Simulation summary

Formula & Symmetry & Case & Functional & Remark & Result \\
\hline
Sc2Ir3Ga & R-3m, rhombohedral & lattice fixed to that of Y2Ir3Ga & SCAN+rVV10 & - & density of electronic states g(E) within roughly 0.2 eV on either side of the Fermi level 0.700 states/eV per atom \\
Al3NP2 & Imm2, orthorhombic & - & HSE06 hybrid DFT & - & computed min. direct gap 1.036 eV \\
SrCaBiI & R3m, rhombohedral & - & DFT (PBEsol) & - & θD from elastic constants 159.6 K \\
ordered CdS0.25Se0.75 & Pmn21, orthorhombic & - & HISS & - & volume 27.6 Å³ per atom \\
aluminum niobate & P2/c, monoclinic & - & r2SCAN meta-GGA & - & lowest zone-center optical phonon frequency (negative if imaginary) 155.8 1/cm; mean electronic dielectric constant ε∞ 4.634; zero-frequency electronic refractive index (directional average) 2.153 \\
Bi2VSbO8 & I-4, tetragonal & P = 10 GPa & r2SCAN meta-GGA & - & volume 12.4 Å³ per atom \\
ordered Mg0.25Zn0.75Se & P-4m2, tetragonal & - & DFT (PBEsol) & - & lowest zone-center optical phonon frequency (negative if imaginary) 52.45 1/cm; mean electronic dielectric constant ε∞ 6.637; zero-frequency electronic refractive index (directional average) 2.576 \\
Fr2AsOCl4F & I4mm & - & r2SCAN meta-GGA & doubtful & hole effective mass mh* harmonically averaged over directions 6.311 m_e \\